Calculated properties

[RPBE//r²SCAN+rVV10] amorphous AlOF, reaction Al* + 3 F* + 2 HI(g) → Al vacancy + AlFI2(g) + 2 HF(g) at a top Al atom (originally bonded to 4 F and 2 O), in a rebuilt form of the surface, 1.39 nm² cell (remark: r2SCAN+rVV10 missed its lab check on which materials etch; one site of one small amorphous model): overall reaction energy per atom removed = 3.59 eV
[rev-vdW-DF2//r²SCAN+rVV10] fluorinated α-Al2O3(0001) with 15.3 F/nm², reaction Al* + 3 F* + HI(g) → Al vacancy + AlF2I(g) + HF(g) at a top Al atom (originally bonded to 3 O and 3 F), 1.37 nm² supercell (remark: r2SCAN+rVV10 missed its lab check on which materials etch): overall reaction energy per atom removed = 4.35 eV
[r²SCAN+rVV10] HfF4(100), reaction Hf* + 4 F* + Zn(C2H5)2(g) → Hf vacancy + HfF3(C2H5)(g) + ZnF(C2H5)(g) at a top Hf atom (originally bonded to 6 F), 1.52 nm² supercell (remark: this method missed its lab check on which materials etch): overall reaction energy per atom removed = 4.68 eV
[RPBE//r²SCAN+rVV10] surface-fluorinated monoclinic ZrO2(-111) (F coverage: 18.0 atoms/nm²), reaction Zr* + 4 F* + 4 HCOOH(g) → Zr vacancy + Zr(HCOO)4(g) + 4 HF(g) at a top Zr atom (originally bonded to already come out onto the surface, 6.4 Å from its site, and has 6 F), after surface restructuring, in a cell of 1.33 nm² (remark: r2SCAN+rVV10 missed its lab check on which materials etch; the surface has many rebuilt forms, and lower ones may exist; the surface is metastable, as it has a lower form): overall reaction energy per atom removed = 2.75 eV